DFT results

Ru4AuAl5 (P4/mmm) by r2SCAN -> n(Ru 4d) per atom summed over filled states 7.6, normalized first moment of the occupied Ru 4d projected density of states about E<sub>F</sub> -2.20 eV, n(Au 5d) per atom summed over filled states 9.6, normalized first moment of the occupied Au 5d projected density of states about E<sub>F</sub> -5.94 eV, n(Al 3p) per atom summed over filled states 2.0, normalized first moment of the occupied Al 3p projected density of states about E<sub>F</sub> -4.03 eV
BaIn2Al2 (I4/mmm) by r2SCAN -> n(Ba 5p) per atom summed over filled states 5.9, normalized first moment of the occupied Ba 5p projected density of states about E<sub>F</sub> -13.96 eV, n(In 5s) per atom summed over filled states 1.1, normalized first moment of the occupied In 5s projected density of states about E<sub>F</sub> -5.66 eV, n(In 5p) per atom summed over filled states 2.2, normalized first moment of the occupied In 5p projected density of states about E<sub>F</sub> -3.06 eV
tetragonal IrCa<sub>4</sub> (I4<sub>1</sub>/amd) by r2SCAN -> n(Ir 5d) per atom summed over filled states 8.9, normalized first moment of the occupied Ir 5d projected density of states about E<sub>F</sub> -2.07 eV
Cs2NaRhI6 (Fm-3m) by r²SCAN+rVV10 -> n(Cs 5p) per atom summed over filled states 6.0, VBM-referenced center of mass of the occupied Cs 5p partial DOS -7.45 eV, n(Rh 4d) per atom summed over filled states 8.2, VBM-referenced center of mass of the occupied Rh 4d partial DOS -2.06 eV, n(I 5p) per atom summed over filled states 5.4, VBM-referenced center of mass of the occupied I 5p partial DOS -1.60 eV
orthorhombic SnGa<sub>2</sub>Au<sub>3</sub> (Pmma) by r2SCAN -> n(Sn 5s) per atom summed over filled states 1.7, normalized first moment of the occupied Sn 5s projected density of states about E<sub>F</sub> -6.78 eV, n(Sn 5p) per atom summed over filled states 2.4, normalized first moment of the occupied Sn 5p projected density of states about E<sub>F</sub> -3.27 eV
monoclinic NpMg<sub>2</sub>Na<sub>3</sub>Se<sub>6</sub> (C2/m) by r2SCAN -> n(Np 6d) per atom summed over filled states 2.5, n(Np 5f) per atom summed over filled states 3.9, VBM-referenced center of mass of the occupied Np 5f partial DOS -0.82 eV, n(Se 4p) per atom summed over filled states 4.9, VBM-referenced center of mass of the occupied Se 4p partial DOS -1.59 eV
monoclinic IrP<sub>3</sub>O<sub>9</sub> (Cc) by r2SCAN -> n(Ir 5d) per atom summed over filled states 7.0, VBM-referenced center of mass of the occupied Ir 5d partial DOS -2.04 eV, n(P 3p) per atom summed over filled states 0.9, VBM-referenced center of mass of the occupied P 3p partial DOS -7.61 eV, n(O 2p) per atom summed over filled states 4.7, VBM-referenced center of mass of the occupied O 2p partial DOS -5.39 eV
tetragonal MgSrCs<sub>2</sub>F<sub>6</sub> (P4/mmm) by r2SCAN -> n(Cs 5p) per atom summed over filled states 5.9, VBM-referenced center of mass of the occupied Cs 5p partial DOS -4.47 eV, n(F 2p) per atom summed over filled states 5.8, VBM-referenced center of mass of the occupied F 2p partial DOS -0.83 eV